Calculated properties

Calculations on an In atom (bonded to 5 O; 2.44 Å from the defect) at interstitial H (charge -1; as a hydroxyl; nearest metals In at 2.4 Å, In at 2.4 Å, In at 2.5 Å, In at 2.9 Å and Ga at 3.0 Å) in amorphous In-Ga-Zn-O (In:Ga:Zn = 4:1:1) with r2SCAN (remark: such values missed their lab check, which had only other elements; a learned potential made the glass; metals trap two of the electrons, and in HSE06 such forms are almost never as stable as charge +1; includes a lasting rearrangement of the glass) yield a quadrupole coupling C_Q of ¹¹⁵In of -253 MHz and a field-gradient asymmetry η of 0.54. Calculations on an In atom (bonded to 5 O at 2.09 to 2.24 Å) in InGaZnO4 in the amorphous state (defect-free, quenched sample 2) with r2SCAN (remark: such values missed their lab check, which had only other elements; a learned potential made the glass) yield a quadrupole coupling C_Q of ¹¹⁵In of -189 MHz and a field-gradient asymmetry η of 0.55. Calculations on an In atom (bonded to 6 O at 2.10 to 2.48 Å) in amorphous In-Ga-Zn-O (In:Ga:Zn = 5:1:3) (defect-free, quenched sample 4) with HSE06 on r2SCAN geometries (remark: such values missed their lab check, which had only other elements; a learned potential made the glass) yield a quadrupole coupling C_Q of ¹¹⁵In of 157 MHz. Calculations on an In atom (bonded to 5 O at 2.07 to 2.16 Å) in amorphous In-Ga-Zn-O (In:Ga:Zn = 3:1:2) (defect-free, quenched sample 2) with HSE06 on r2SCAN geometries (remark: such values missed their lab check, which had only other elements; a learned potential made the glass) yield a quadrupole coupling C_Q of ¹¹⁵In of -177 MHz. Calculations on an In atom (bonded to 5 O; 2.77 Å from the defect) at an O vacancy holding two H (charge 0; as two H on metals; the missing O was bonded to 4 In; nearest metals In at 2.1 Å, In at 2.2 Å, In at 2.7 Å, In at 3.0 Å and In at 3.5 Å) in amorphous In-Zn oxide (In:Zn = 2:1) with LAK on r2SCAN geometries (remark: such values missed their lab check, which had only other elements; a learned potential made the glass; the structure isn't a minimum in HSE06) yield a quadrupole coupling C_Q of ¹¹⁵In of 116 MHz. With HSE06 on r2SCAN geometries, we obtain for an In atom (bonded to 5 O; 2.99 Å from the defect) at interstitial H (charge +1; as a hydroxyl; nearest metals In at 2.6 Å, In at 2.7 Å, In at 2.9 Å, In at 3.0 Å and In at 3.2 Å) in amorphous In-Zn-O with In:Zn = 5:1 (remark: such values missed their lab check, which had only other elements; a learned potential made the glass) a quadrupole coupling C_Q of ¹¹⁵In of 317 MHz. Calculations on an In atom (bonded to 5 O; 3.29 Å from the defect) at interstitial H (charge -1; as a hydroxyl; nearest metals In at 2.6 Å, Zn at 2.6 Å, In at 2.6 Å, In at 2.6 Å and Zn at 2.7 Å) in amorphous In-Ga-Zn-O (In:Ga:Zn = 2:1:1) with r2SCAN (remark: such values missed their lab check, which had only other elements; a learned potential made the glass; it may ionize in a larger cell; metals trap two of the electrons, and in HSE06 such forms are almost never as stable as charge +1; the sign means little, as η is near 1) yield a quadrupole coupling C_Q of ¹¹⁵In of -196 MHz and a field-gradient asymmetry η of 0.93. With LAK on r2SCAN geometries, we obtain for an In atom (bonded to 5 O; 3.32 Å from the defect) at an O vacancy (charge +2; the missing O was bonded to 1 In and 3 Zn; nearest metals Zn at 2.0 Å, Zn at 2.0 Å, Zn at 2.3 Å, In at 2.4 Å and In at 3.3 Å) in amorphous In-Ga-Zn-O (In:Ga:Zn = 1:1:2) (remark: such values missed their lab check, which had only other elements; a learned potential made the glass; includes a lasting rearrangement of the glass; the sign means little, as η is near 1) a quadrupole coupling C_Q of ¹¹⁵In of -179 MHz. With HSE06 on r2SCAN geometries, we obtain for an In atom (bonded to 5 O; 2.93 Å from the defect) at interstitial H (charge -1; as a hydroxyl; nearest metals In at 2.4 Å, In at 2.5 Å, In at 2.6 Å, In at 2.7 Å and In at 2.9 Å) in amorphous In-Ga-Zn-O (In:Ga:Zn = 10:1:1) (remark: such values missed their lab check, which had only other elements; a learned potential made the glass; the structure isn't a minimum in HSE06; it may ionize in a larger cell; metals trap two of the electrons, and in HSE06 such forms are almost never as stable as charge +1; includes a lasting rearrangement of the glass) a quadrupole coupling C_Q of ¹¹⁵In of -216 MHz. Calculations on an In atom (with a share of the trapped electrons; neighbours O at 2.08, 2.15, 2.24 and 2.64 Å; nearest metal Ga at 2.57 Å; 3.81 Å from the defect) at interstitial H (charge -1; as a hydroxyl; nearest metals Zn at 2.4 Å, Zn at 2.5 Å, Zn at 2.8 Å, In at 2.9 Å and Ga at 2.9 Å) in amorphous In-Ga-Zn-O (In:Ga:Zn = 1:3:2) with HSE06 on r2SCAN geometries (remark: such values missed their lab check, which had only other elements; a learned potential made the glass; metals trap two of the electrons, and in HSE06 such forms are almost never as stable as charge +1) yield a quadrupole coupling C_Q of ¹¹⁵In of -492 MHz and a field-gradient asymmetry η of 0.30. With LAK on r2SCAN geometries, we obtain for an In atom (neighbours O at 2.07, 2.11, 2.11, 2.19 and 2.25 Å; nearest metal In at 3.16 Å; 2.31 Å from the defect) at an O vacancy (charge +2; the missing O was bonded to 3 In; nearest metals In at 2.2 Å, In at 2.3 Å, In at 2.3 Å, In at 3.6 Å and In at 3.6 Å) in amorphous In-Ga-O with In:Ga = 3:1 (remark: such values missed their lab check, which had only other elements; a learned potential made the glass) a quadrupole coupling C_Q of ¹¹⁵In of -174 MHz and a field-gradient asymmetry η of 0.68. Calculations on an In atom (bonded to 6 O; 2.72 Å from the defect) at interstitial H (charge -1; as a hydroxyl; nearest metals Zn at 2.6 Å, In at 2.7 Å, In at 2.8 Å, Zn at 2.9 Å and Zn at 2.9 Å) in amorphous In-Zn oxide (In:Zn = 1:3) with HSE06 on r2SCAN geometries (remark: such values missed their lab check, which had only other elements; a learned potential made the glass; it may ionize in a larger cell; metals trap two of the electrons, and in HSE06 such forms are almost never as stable as charge +1) yield a quadrupole coupling C_Q of ¹¹⁵In of 320 MHz. With HSE06 on r2SCAN geometries, we obtain for an In atom (bonded to 5 O; to 6 O without the defect; 2.34 Å from the defect) at an O vacancy (charge +2; the missing O was bonded to 3 In; nearest metals In at 2.3 Å, In at 2.5 Å, In at 3.0 Å, In at 3.2 Å and In at 3.3 Å) in amorphous In-Ga-Zn-O (In:Ga:Zn = 5:1:6) (remark: such values missed their lab check, which had only other elements; a learned potential made the glass; includes a lasting rearrangement of the glass; the sign means little, as η is near 1) a quadrupole coupling C_Q of ¹¹⁵In of -286 MHz. With HSE06 on r2SCAN geometries, we obtain for an In atom (neighbours O at 2.10, 2.12, 2.16, 2.19 and 2.35 Å; nearest metal Ga at 2.87 Å; 3.74 Å from the defect) at an O vacancy (charge +2; the missing O was bonded to 2 Ga and 1 Zn; nearest metals Ga at 1.8 Å, Zn at 2.0 Å, Ga at 2.7 Å, Zn at 3.0 Å and Zn at 3.5 Å) in amorphous In-Ga-Zn-O (In:Ga:Zn = 1:3:6) (remark: such values missed their lab check, which had only other elements; a learned potential made the glass; includes a lasting rearrangement of the glass) a quadrupole coupling C_Q of ¹¹⁵In of -134 MHz and a field-gradient asymmetry η of 0.69. With r2SCAN, we obtain for an In atom (bonded to 5 O; to 6 O without the defect; 2.61 Å from the defect) at an O vacancy (charge +2; the missing O was bonded to 2 In, 1 Ga and 1 Zn; nearest metals Zn at 1.9 Å, Ga at 2.0 Å, In at 2.4 Å, In at 2.6 Å and Ga at 3.3 Å) in amorphous In-Ga-Zn-O (In:Ga:Zn = 2:1:2) (remark: such values missed their lab check, which had only other elements; a learned potential made the glass) a quadrupole coupling C_Q of ¹¹⁵In of -259 MHz and a field-gradient asymmetry η of 0.65. With r2SCAN with semicore states, we obtain for an In atom (bonded to 5 O at 2.09 to 2.22 Å) in amorphous In-Ga-Zn oxide (In:Ga:Zn = 2:2:1) (defect-free, quenched sample 1) (remark: such values missed their lab check, which had only other elements; a learned potential made the glass) a quadrupole coupling C_Q of ¹¹⁵In of -182 MHz.